First-principles data

| Compound | Case | Method | Remark | Q$_{Bader}$ of Mo (ground state) [e] | Bader charge of Mo with the core hole (hole charge included) [e] |
|---|---|---|---|---|---|
| clean (110) surface of molybdenum | surface Mo atom (bonded to 10 Mo, and to O of the adsorbate; level with the adsorbate-free surface's top heavy atom) beside intact adsorbed MoO2Cl2, coverage 0.89 per nm² | r2SCAN on r2SCAN+rVV10 geometries | partly dissociated, with a bond stretched by over 18%; at best metastable, as a reacted form is lower | 0.26 | -0.18 |